{"formula": "shorted capacitor of wurtzite AlN (0001) on Pt(111) and under Ti-ended TiN(111)", "case": "8 cation planes thick, fcc Pt and rock-salt TiN strained to fit the film, abrupt single-domain model, polarized away from the top interface", "xc": "r²SCAN+rVV10", "remark": "not checked against measurements", "film-center-to-bulk ratio of out-of-plane polarization [%]": 102}
{"formula": "shorted parallel-plate capacitor made of (0001)-oriented WZ Zn0.67Mg0.33O and (111)-oriented, vanadium-terminated VN electrodes", "case": "single-domain film 8 cation planes thick, less abundant cation ordered in zigzag chains, VN in the rock-salt structure strained to match the film", "xc": "r²SCAN+rVV10", "remark": "not checked against measurements; an electrode reconstructed; an interface reacted; carriers spilled into the film in r2SCAN+rVV10, so barriers and fields reflect a pinned band edge, not the interface", "film-center-to-bulk ratio of out-of-plane polarization [%]": 105}
{"formula": "a shorted capacitor of wurtzite Al0.67Sc0.33N (0001) between Ti-ended TiN(111) electrodes", "case": "8 cation planes thick, ordered alloy with zigzag chains of the rarer cation, rock-salt TiN strained to fit the film, single domain, with 1/3 O added for each outermost cation at its top interface, polarized away from the top interface", "xc": "r²SCAN+rVV10", "remark": "not checked against measurements; the electrode is strained by up to 5.6%; an interface reacted; carriers spilled into the film in r2SCAN+rVV10, so barriers and fields reflect a pinned band edge, not the interface", "film-center-to-bulk ratio of out-of-plane polarization [%]": 110}
{"formula": "ferroelectric Pca2_1 Hf0.5Zr0.5O2(001) film sandwiched between Ti-terminated TiN(111) electrodes under short-circuit conditions", "case": "8 cation planes thick, ordered alloy, rock-salt TiN strained to fit the film, abrupt single-domain model, polarization counted from cubic fluorite, with Ta in place of all the outermost cations and 1/2 O added for each outermost cation at its top interface, polarized away from the top interface", "xc": "r²SCAN+rVV10", "remark": "not checked against measurements; the film became distorted at an interface", "film-center-to-bulk ratio of out-of-plane polarization [%]": 83}
{"formula": "shorted parallel-plate capacitor made of (0001)-oriented WZ Zn0.67Mg0.33O and (111)-oriented, nitrogen-terminated HfN electrodes", "case": "idealized single-domain stack with sharp interfaces, film of 8 cation planes with minority cations ordered in zigzag chains, its in-plane lattice imposed on HfN (NaCl prototype)", "xc": "r²SCAN+rVV10", "remark": "not checked against measurements; an electrode reconstructed; a band edge is near the Fermi level in r2SCAN+rVV10, so carriers may spill into the film", "film-center-to-bulk ratio of out-of-plane polarization [%]": 97}
{"formula": "short-circuited MoN/wz-Al0.86B0.14N/MoN heterostructure (N-terminated electrodes, all layers (0001)-oriented)", "case": "t = 8 cation layers, ordered zigzag chains of minority cations, MoN (NiAs type) strained to film, monodomain, abrupt interfaces", "xc": "r²SCAN+rVV10", "remark": "not checked against measurements; the electrode is strained by up to 6.4%; an electrode reconstructed", "film-center-to-bulk ratio of out-of-plane polarization [%]": 97}
{"formula": "Ru/o-ZrO2/Ru stack in short circuit ((111)-oriented Pca2_1 film, (0001)-oriented metal)", "case": "6 cation planes thick, hcp Ru strained to fit the film, abrupt single-domain model, polarization counted from cubic fluorite, with 1/2 O removed for each outermost cation at its top interface, polarized toward the top interface", "xc": "r²SCAN+rVV10", "remark": "not checked against measurements", "film-center-to-bulk ratio of out-of-plane polarization [%]": 93}
{"formula": "shorted parallel-plate capacitor made of (0001)-oriented WZ Ga0.67Sc0.33N and (001)-oriented, iridium-terminated IrAl electrodes", "case": "t = 8 cation layers, ordered zigzag chains of minority cations, IrAl (CsCl type) strained to film, monodomain, abrupt interfaces", "xc": "r²SCAN+rVV10", "remark": "not checked against measurements", "film-center-to-bulk ratio of out-of-plane polarization [%]": 99}
{"formula": "shorted capacitor of wurtzite Al0.67Sc0.33N (0001) on Mo(110) and under Ru(0001)", "case": "8 cation planes thick, ordered alloy with zigzag chains of the rarer cation, bcc Mo and hcp Ru strained to fit the film, abrupt single-domain model, polarized toward the top interface", "xc": "r²SCAN+rVV10", "remark": "not checked against measurements", "film-center-to-bulk ratio of out-of-plane polarization [%]": 103}
{"formula": "tetragonal P4mm PbZr0.5Ti0.5O3(001) slab between two Co-terminated CoAl(001) contacts held at the same potential", "case": "16 cation planes thick, ending in (Zr,Ti)O2 below and PbO above, ordered alloy, CsCl-type CoAl strained to fit the film, abrupt single-domain model, polarized away from the top interface", "xc": "r²SCAN+rVV10", "remark": "not checked against measurements; a band edge is near the Fermi level in r2SCAN+rVV10, so carriers may spill into the film", "film-center-to-bulk ratio of out-of-plane polarization [%]": 88}
{"formula": "shorted parallel-plate capacitor made of (0001)-oriented WZ Al0.86B0.14N and (111)-oriented, nitrogen-terminated TiN electrodes", "case": "single-domain film 8 cation planes thick, less abundant cation ordered in zigzag chains, TiN in the rock-salt structure strained to match the film", "xc": "r²SCAN+rVV10", "remark": "not checked against measurements; an electrode reconstructed; an interface reacted", "film-center-to-bulk ratio of out-of-plane polarization [%]": 100}
{"formula": "shorted Hf0.5Zr0.5O2-based FeCAP (Pca21 phase, (111) orientation) with Pt(111) electrodes", "case": "6 cation planes thick, ordered alloy, fcc Pt strained to fit the film, abrupt single-domain model, polarization counted from cubic fluorite, with Si in place of all the outermost cations at its top interface, polarized away from the top interface", "xc": "r²SCAN+rVV10", "remark": "not checked against measurements; an electrode reconstructed; the film became distorted at an interface", "film-center-to-bulk ratio of out-of-plane polarization [%]": 52}